Simulation summary

| crystal | symmetry | method | result |
|---|---|---|---|
| MoNi2Ag | P4/mmm | PET-OMat-S (machine-learned potential) | shear modulus (Hill average) 62.77 GPa; Young's modulus (Hill average) 166.0 GPa; elastic constant C11 290.5 GPa; elastic constant C12 84.30 GPa; elastic constant C13 120.1 GPa; elastic constant C33 189.5 GPa |
| AgCuIn2S4 | P1 | MACE-MPA-0 (machine-learned potential) | shear modulus (Hill average) 16.89 GPa; Young's modulus (Hill average) 45.86 GPa; highest zone-centre vibration of the computed cell 311.5 cm⁻¹; energy relative to the I-42m order 28.05 meV/atom; Poisson's ratio (Hill average) 0.357; longitudinal speed of sound in a polycrystal 4.038 km/s |